First-principles data

Li₂TlCl₃, film, in (010) orientation,, thickness ≈ 8 Å, indices referred to the ordered cell, In substituted for the outermost Tl
functional: r²SCAN
computed smallest valence-to-conduction band gap at the same k-point: 3.683 eV

Ag2SiSe3 in Cmc21, (100) surface, 12.0 Å film
functional: rMGGAC
computed smallest valence-to-conduction band gap at the same k-point: 2.198 eV

In2SeS in Pmn21, (110) surface, 7.6 Å film
functional: HISS+SOC
computed smallest valence-to-conduction band gap at the same k-point: 1.669 eV

plumboselite (Pb3SeO5) in Cmc21
functional: HSE
computed smallest valence-to-conduction band gap at the same k-point: 3.578 eV

LaPTe, film, in (010) orientation,, thickness ≈ 8 Å, indices referred to the ordered cell, Se substituted for the outermost Te
functional: HSE
computed smallest valence-to-conduction band gap at the same k-point: 0.411 eV

ordered Mg₀.₂₅Cd₀.₇₅S₀.₂₅Te₀.₇₅(112̄0) slab in P3m1, trigonal, film thickness 6.7 Å
functional: N12-SX
computed smallest valence-to-conduction band gap at the same k-point: 2.746 eV

K₂AgVS₄(010) slab in Fddd, orthorhombic, film thickness 9.6 Å
functional: HISS
computed smallest valence-to-conduction band gap at the same k-point: 2.021 eV

ordered Ge₀.₄Si₀.₆(110) slab in C2/c, monoclinic, H-terminated 14.0 Å slab
functional: HSEsol
computed smallest valence-to-conduction band gap at the same k-point: 2.271 eV

CsI₂Br in Pnma, orthorhombic
functional: GGA-PBEsol
computed smallest valence-to-conduction band gap at the same k-point: 1.997 eV

ZrNH in F-43m
functional: HSE
computed smallest valence-to-conduction band gap at the same k-point: 2.906 eV

Ca₂SF₂(112̄0) slab in P3̄m1, trigonal, film thickness 9.7 Å
functional: HISS
computed smallest valence-to-conduction band gap at the same k-point: 4.315 eV

Hf2Zr2S5Te3 in Pm, sheet, 1 layer
functional: HSE06+D3(BJ)
remark: doubtful: the gap is so narrow that the bands may be crossed or inverted
computed smallest valence-to-conduction band gap at the same k-point: 0.073 eV

SrGaAlSe₄(101) slab in P4/nbm, tetragonal, film thickness 4.8 Å
functional: r²SCAN
computed smallest valence-to-conduction band gap at the same k-point: 2.966 eV

BiVO4 in C2, (100) surface, 12.6 Å film
functional: HSE
computed smallest valence-to-conduction band gap at the same k-point: 4.355 eV

TeSe₂ in C2/m, monoclinic
functional: HSE06+D3
remark: doubtful: it relaxed to a cell whose proportions differ from the given one's by over 8%
computed smallest valence-to-conduction band gap at the same k-point: 1.570 eV
hole conductivity effective mass (directional harmonic mean): 0.282 m₀

BaAlGeF(101) slab in P4/nmm, tetragonal, film thickness 3.9 Å
functional: HSE
computed smallest valence-to-conduction band gap at the same k-point: 1.301 eV